DFT results

Formula, Space group, Method, Remark, Mixing enthalpy with respect to I4mm MnAlSi and I4mm MnAlGe [meV atom⁻¹]
Mn3Al3Si2Ge, Fmm2, LDA, doubtful: it includes the strain energy of another functional's geometry, 7.128